Computed values

With ωB97M-V//ωB97X-D3(BJ), we obtain for gaseous InMe2(O2CH) (name: (formato)dimethylindium) an energy change of the cation on relaxation from the neutral geometry of -1.00 eV.
With ωB97M-V//ωB97X-D3(BJ), we obtain for gaseous GaH2(OEt) (name: ethoxodihydridogallium) an energy change of the cation on relaxation from the neutral geometry of -0.76 eV.
With ωB97M-V//ωB97X-D3(BJ), we obtain for gaseous HNO3 (name: nitric acid) an energy change of the cation on relaxation from the neutral geometry (cation consists of weakly bound fragments) of -1.17 eV.
Calculations on gaseous Zr(SiH3)4 (name: tetrakis(silyl)zirconium) with ωB97M-V//ωB97X-D3(BJ) yield an E(cation, rearranged minimum) − E(cation, neutral geometry) of -2.97 eV and an energy of the relaxed anion relative to the anion at the neutral geometry of -0.33 eV.
With ωB97M-V//ωB97X-D3(BJ), we obtain for gaseous HfF2(NMe2) (name: (dimethylamido)difluorohafnium) an energy change of the cation on relaxation from the neutral geometry of -0.23 eV and an energy of the relaxed anion relative to the anion at the neutral geometry of -0.01 eV.
With ωB97M-V//ωB97X-D3(BJ), we obtain for gaseous Y(EtCp)2 (name: bis(ethylcyclopentadienyl)yttrium) an E(cation, rearranged minimum) − E(cation, neutral geometry) of -0.38 eV.
With ωB97M-V//ωB97X-D3(BJ), we obtain for gaseous MgH(OEt) (name: ethoxohydridomagnesium) an energy change of the cation on relaxation from the neutral geometry of -0.41 eV.
With ωB97M-V//ωB97X-D3(BJ), we obtain for gaseous Zr(MeCp)2Me(OMe) (name: methoxo(methyl)bis(methylcyclopentadienyl)zirconium) an energy change of the cation on relaxation from the neutral geometry of -0.47 eV.
With ωB97M-V//ωB97X-D3(BJ), we obtain for gaseous Mo(O)MeCl (name: chloro(methyl)oxomolybdenum) an energy change of the cation on relaxation from the neutral geometry of -0.78 eV and an energy of the relaxed anion relative to the anion at the neutral geometry of -0.09 eV.
Calculations on gaseous HfO(OH)2 (name: dihydroxooxohafnium) with ωB97M-V//ωB97X-D3(BJ) yield an energy change of the cation on relaxation from the neutral geometry of -1.07 eV and an energy of the relaxed anion relative to the anion at the neutral geometry of -0.10 eV.
With ωB97M-V//ωB97X-D3(BJ), we obtain for gaseous GaCl(NMe3) (name: chloro(trimethylamine)gallium) an energy change of the cation on relaxation from the neutral geometry of -0.68 eV.
Calculations on gaseous SiH2(OiPr) (name: dihydrido(isopropoxo)silicon) with ωB97M-V//ωB97X-D3(BJ) yield an energy change of the cation on relaxation from the neutral geometry of -1.09 eV and an energy of the relaxed anion relative to the anion at the neutral geometry of -0.73 eV.
Calculations on gaseous PH2(NHMe) (name: (methylamino)phosphine) with ωB97M-V//ωB97X-D3(BJ) yield an energy change of the cation on relaxation from the neutral geometry of -1.12 eV.
With ωB97M-V//ωB97X-D3(BJ), we obtain for gaseous Pt(CO)4 (name: tetracarbonylplatinum) an energy change of the cation on relaxation from the neutral geometry of -1.05 eV.
With ωB97M-V//ωB97X-D3(BJ), we obtain for gaseous Mo(MeCp)(CO)2(NO) (name: dicarbonyl(methylcyclopentadienyl)(nitrosyl)molybdenum) an energy change of the cation on relaxation from the neutral geometry of -0.35 eV and an energy of the relaxed anion relative to the anion at the neutral geometry of -0.57 eV.
Calculations on gaseous AlMe3(OMe2) (name: (dimethyl ether)trimethylaluminium) with ωB97M-V//ωB97X-D3(BJ) yield an energy change of the cation on relaxation from the neutral geometry of -1.05 eV.